DD-PBE0 on HSE06 geometries gives a Si-on-C antisite neighboring a substitutional O impurity at the C site in 4H-CSi (4H polytype, charge +1, spin 1/2, on the hexagonal site of C and the quasi-cubic site of C, about Cs symmetry, nucleus: Si with 4 Si at 2.15 to 2.20 Å, part of the defect, 3.12 Å from the atom with the most spin) (remark: this charge is never the stable one; the isotropic part lacks core polarization) a Si-29 contact hyperfine constant of 3.66 MHz and an anisotropic ²⁹Si hyperfine constant b (A∥ = a + 2b) of -0.55 MHz. DD-PBE0 on HSE06 geometries predicts that Se on Si's site next to interstitial H in diamond cubic Si in Fd-3m (charge 0, spin 1/2, about C3v symmetry, nucleus: Si with 1 H at 1.53 Å and 3 Si at 2.33 Å, 4.59 Å from the atom with the most spin) (remark: the cell is far too small for this state; the isotropic part lacks core polarization) has a Si-29 contact hyperfine constant of -32.1 MHz and an anisotropic ²⁹Si hyperfine constant b (A∥ = a + 2b) of -0.08 MHz.